Simulation summary

GeBiSbTe4 (R3m, #160), under uniaxial strain of +0.8% in the [1-100] direction; LDA (remark: doubtful); density of states within about 0.2 eV of the Fermi level 0.236 states/eV per atom
Hf3CoNiSi3 (Amm2), -1.6% biaxial strain in the (001) plane; PBE; density of states within about 0.4 eV of the Fermi level 0.576 states/eV per atom; energy relative to the unstrained cell 7.291 meV/atom; mean in-plane stress, positive in tension -4.909 GPa
Ga5AlAs6 (R3, #146), (0001) plane strained biaxially by +2.4%; PBEsol; calculated band gap 0.3 eV
AsTaO4 (Pnna, #52); PBE; volume 14 Å³/atom
Ba2SrPBi (P4/mmm, #123); PBE; lattice constant a 4.497 Å; lattice constant c 9.719 Å; density 5.088 g/cm³; mean distance to the nearest neighbour 3.226 Å
LiHo12Mn6 (Im-3, #204); PBE; formation energy 0.1 eV/atom
SiC (carborundum) (P3m1, #156), under +1.12% shear between [0001] and [1-100]; PBEsol; lowest optical phonon at the zone centre (negative if imaginary) 162.5 cm⁻¹; mean electronic relative permittivity 7.162; long-wavelength refractive index (mean over directions) 2.676; vs measured: unstrained SiC (phase not stated): electronic permittivity 6.7 (approximate); unstrained SiC (β): refractive index 2.63 (red light)
W3MoS8 (P-6m2, #187), under uniaxial strain of +1% in the [1-100] direction; r²SCAN+rVV10; volume 18 Å³/atom